Compound	Symmetry	System	Method	Remark	Result
manganese vanadium oxide (MnV2O4)	#227	lattice fixed to that of ZnV2O4	DFT-r2SCAN	doubtful: the run may have ended in a false, metastable or unconverged electronic or spin state	lowest optical phonon at the zone centre (negative if imaginary) -1170 cm⁻¹
CaMgRh2Ge2	P-3m1	-	DFT (LDA)	-	density of states within about 0.2 eV of the Fermi level 0.541 states/eV per atom